Crystal & Functional & Effective work function [eV] \\
\hline
WC/2.8 nm HfO$_2$/0.4 nm SiO$_2$ (O plane: 1 N, contact plane: 2 Mo + 2 Pt) & PBEsol interface line-up with HSE06 oxide band edges & 4.98 \\
NbN/HfO$_2$/SiO$_2$ (t_HfO$_2$ = 2.5 nm, t_SiO$_2$ = 0.4 nm, O plane with 3 N) & PBEsol interface line-up with HSE06 oxide band edges & 4.35 \\
TiC on 2.2 nm HfO2 and 0.4 nm SiO2, cap plane with 1 La, oxygen plane with 3 vacant, contact plane with 4 vacant, second plane with 1 N and 2 O & PBEsol interface lineup with HSE06 oxide band edges & 4.65 \\
TaC/HfO$_2$ (2.5 nm)/SiO$_2$ (0.5 nm) with 3 N in the oxygen plane and 2 Hf in the contact plane & PBEsol interface line-up with HSE06 oxide band edges & 4.13 \\
SiO$_2$(0.4 nm)/HfO$_2$(2.1 nm)/TiN structure having 2 Al and 1 Zr in its capping plane, 3 atom(s) missing from its oxygen plane and 4 missing from its contact plane & PBEsol interface line-up with HSE06 oxide band edges & 5.20 \\
HfN/HfO$_2$/SiO$_2$ (t_HfO$_2$ = 1.8 nm, t_SiO$_2$ = 0.7 nm, O plane with 1 N) & PBEsol interface line-up with HSE06 oxide band edges & 3.84 \\
ZrN/HfO$_2$ (2.3 nm)/SiO$_2$ (0.7 nm) gate stack with 2 Al in the cap plane, 3 vacancies in the oxygen plane, 4 vacancies in the contact plane and 2 O in the second plane & PBEsol interface lineup with HSE06 oxide band edges & 4.54 \\
MoC/HfO$_2$/SiO$_2$ stack (t_HfO$_2$ = 1.8 nm, t_SiO$_2$ = 0.7 nm) with 1 cap-plane Al and 2 oxygen-plane N atoms & PBEsol interface lineup with HSE06 oxide band edges & 4.26 \\
NbC on 2.2 nm HfO2 and 0.4 nm SiO2, cap plane with 1 Al, oxygen plane with 3 vacant, contact plane with 4 vacant, second plane with 2 N & PBEsol interface line-up with HSE06 oxide band edges & 4.77 \\